First-principles data

DFT-PBEsol gives random substitution of silicon by iridium in IrSi (Pnma) (c = 12.0/100 per lattice site, or 24% relative to Si sites only) (remark: many defects may have changed form on relaxing; a cell changed shape, which a film might not allow) a typical nearest-neighbour Si–Si separation of 2.73 Å, a typical distance d(Si–Ir) to the closest Ir atom of 2.38 Å and a typical nearest-neighbour Ir–Ir separation of 2.60 Å. rev-vdW-DF2//r²SCAN+rVV10 predicts that the reaction H* + H* → H2(g) (recombinative desorption) at neighbouring atoms of two dimers in one row (Si-H and Si-H) on H:Si(001)-2×1 with one Sb atom paired with the first atom in its dimer (Sb with no H attached, in-plane cell area 2.36 nm2) (remark: not checked against measurements) has a reaction energy to the separated products of 2.25 eV, a ΔE_r to the adsorbed product state, prior to desorption of 2.17 eV and a desorption energy of the gaseous product of 0.08 eV.